Simulation summary

aqueous [Ge(C4H4O5)(OH)3]⁻, trigonal bipyramidal, singlet, ligand bound by 1 alcohol O and 1 carboxyl O, protonated at carboxyl O; ligand, in any protonation state: L-malate
functional: ωB97M-V/SMD//B3LYP-D4 with no outer waters
intrinsic atomic orbital (IAO) charge of the Ge atom: 1.72 e
intrinsic atomic orbital charge on the L-malate ligand: -1.22 e
IAO charge per coordinated OH group (avg.): -0.50 e
most positive H atomic charge (IAO): 0.406 e